Within r²SCAN, interstitial Co diffusion in zircon-type ZrSiO4 (q = +3) (remark: At the highest saddle the closed shell isn't the lowest electronic state; If the spin changes on the way, to 4 unpaired electrons, the barrier in r2SCAN could be as low as 1.07 eV; If the spin changes on the way, to 4 unpaired electrons, the barrier in HSE06 could be as low as 0.86 eV; If the spin changes on the way, to 2 unpaired electrons, the barrier in r2SCAN in the smaller cell could be as low as 1.23 eV) is found to have an Em along [0 0 1] of 1.95 eV and a three-dimensional diffusion barrier (upper limit) of 3.92 eV.
Pb7SnTe8 (100) in Fm-3m, No. 225 (terminated by Pb4Te4 over Pb3SnTe4, from the bulk band edges) was studied in HSE06, where its E_vac − E_VBM equals 4.2 eV.